First-principles data

Compound	Case	Method	d(In–N) for the bond to the leaving group [angstrom]	Magnitude of the imaginary wavenumber [cm⁻¹]
TS2 (In(OH)F(H$_2$O)-NHIn(OH)$_2$(H$_2$O) + HCl, In–N cleavage, InN cluster model, aq.)	3 further explicit waters, etchant at 1 mol/L, its parts already together, a path on which the metal first binds the new group; at this point: In-N breaks and H transfer	B3LYP-D4/C-PCM	2.971	144